Task: estimate the r2SCAN+rVV10 result for the P21/c monoclinic phase of HfO$_{2}$ with Sn dopants occupying 6.25% of cation sites (ε$_{xx}$ = ε$_{yy}$ = 0% referred to the polar phase's (111) plane, this phase's own lowest-energy orientation, one SQS realization, Hf$_{30}$Sn$_{2}$O$_{64}$) (remark: not checked against measurements; the monoclinic phase is strongly distorted).
Answer: theoretical band gap (counting any defect levels) 4.7 eV

Q: What does r²SCAN give for a silver dopant on a gallium site in wurtzite gallium nitride [No. 186] (net spin moment: 2 μB for charge 0, 1 μB for charge -1) (remark: such values missed their lab check)?
A: The reorganisation energy λ for q = 0, starting at the q = -1 equilibrium geometry is 0.33 eV, the Huang-Rhys parameter for charge state 0, from the relaxed geometry of charge state -1 is 7.8, the energy of the effective phonon mode at charge 0, 1D configuration coordinate for the 0/-1 transition is 30 meV, the reorganisation energy λ for q = -1, starting at the q = 0 equilibrium geometry is 0.36 eV, the Huang-Rhys parameter for charge state -1, from the relaxed geometry of charge state 0 is 8.3 and the energy of the effective phonon mode at charge -1, 1D configuration coordinate for the 0/-1 transition is 32 meV.